DFT results

When Hf₂TiO₆ in I4/mmm (under an applied pressure of 4 GPa) is calculated with MACE-MPA-0 (machine-learned potential), the mean atomic volume is 10.3 A^3/atom.